crystal  space group  case  method  remark  result
BAs  F-43m  In on B's site at the coherent twin boundary on (111), a rotation twin, charge 0, relative to its site in the bulk  r²SCAN (VASP)  not checked against measurements  relative energy of the site in a hexagonally stacked layer 1.1 Å from the fault centre towards the anion-terminated face -0.156 eV; site energy at 1.7 Å from the fault center toward the cation face (cubic stacking) -0.121 eV; site energy E$_{site}$ in cubic (ABC) stacking at a distance of 3.8 Å from the central plane of the fault in the anion-face direction 0.036 eV; site energy at 4.5 Å from the fault center toward the cation face (cubic stacking) 0.007 eV; site energy E$_{site}$ in cubic (ABC) stacking at a distance of 6.6 Å from the central plane of the fault in the anion-face direction 0.001 eV
GaP  F$\bar{4}$3m, no. 216  Mn substituting for Ga at the (110) antiphase boundary, after sliding sideways from the ideal structure, charge -1, relative to its site in the bulk  HSE06 on r²SCAN geometries (VASP)  not checked against measurements; the reference site may not be converged  E$_{site}$ at d = 0.9 Å from the fault center (neighbors: 3 P, 1 Ga) 0.529 eV; relative energy of the site adjacent to 4 phosphorus atoms at a distance of 2.9 Å from the middle of the fault -0.133 eV
Ge  P6$_{3}$/mmc, no. 194  interstitial He at the I3 (T2) stacking fault on (0001), charge 0, relative to its lowest site in the bulk  HSE06 on r²SCAN geometries (VASP)  not checked against measurements  relative energy of the site adjacent to 6 germanium atoms at a distance of 0.0 Å from the middle of the fault -0.005 eV
SiC  P6$_{3}$mc, no. 186  interstitial hydrogen at a double Shockley-type stacking fault on (0001), (6,2) in Zhdanov notation,, 4H polytype, Zhdanov numbers counted towards the Si face, charge +1, relative to its lowest site in the bulk on the polar fault's lower-energy side  HSE06 on r²SCAN geometries (VASP)  not checked against measurements; a relaxation didn't converge; uncertain by about 0.01 eV from the potential step across the fault  defect site energy at a distance of 2.2 Å from the central plane of the fault in the anion-face direction (coordination: 1 C) 0.077 eV; defect site energy at a distance of 4.8 Å from the central plane of the fault in the anion-face direction (coordination: 1 C) 0.001 eV
Si  Fd-3m  Se on Si's site at the intrinsic stacking fault on (111), charge 0, relative to its site in the bulk  HSE06 on r²SCAN geometries (VASP)  not checked against measurements  site energy at 0.4 Å from the fault center (hexagonal stacking) -0.181 eV; site energy at 2.8 Å from the fault center (hexagonal stacking) 0.061 eV
Ru  Fm$\bar{3}$m, no. 225  platinum replacing ruthenium at the intrinsic stacking fault on the (111) plane, relative to its site in the bulk  PBEsol on rescaled r²SCAN geometries (VASP)  not checked against measurements  site energy at 1.1 Å from the fault center (hexagonal stacking) 0.429 eV; segregation energy in a cubic-stacked layer 3.2 Å from the fault centre 0.108 eV; segregation energy in a cubic-stacked layer 5.4 Å from the fault centre -0.027 eV
Al  Fm$\bar{3}$m, no. 225  N interstitial at the (111) CTB, relative to its lowest site in the bulk  r²SCAN (VASP)  not checked against measurements  relative energy of the site adjacent to 4 aluminum atoms at a distance of 0.4 Å from the middle of the fault -0.007 eV; relative energy of the site adjacent to 4 aluminum atoms at a distance of 1.7 Å from the middle of the fault -0.017 eV; relative energy of the site adjacent to 4 aluminum atoms at a distance of 2.9 Å from the middle of the fault 0.036 eV; relative energy of the site adjacent to 4 aluminum atoms at a distance of 4.1 Å from the middle of the fault 0.042 eV; relative energy of the site adjacent to 6 aluminum atoms at a distance of 8.1 Å from the middle of the fault 0.823 eV
GaAs  F$\bar{4}$3m, no. 216  Ca_Ga at the ESF on the (111) plane, charge -1, relative to its site in the bulk on the polar fault's lower-energy side  HSE06 on r²SCAN geometries (VASP)  not checked against measurements; uncertain by about 0.005 eV from the potential step across the fault  site energy E$_{site}$ in cubic (ABC) stacking at a distance of 1.2 Å from the central plane of the fault in the anion-face direction -0.097 eV; site energy at 2.0 Å from the fault center toward the cation face (hexagonal stacking) -0.061 eV; site energy at 5.3 Å from the fault center toward the cation face (cubic stacking) -0.101 eV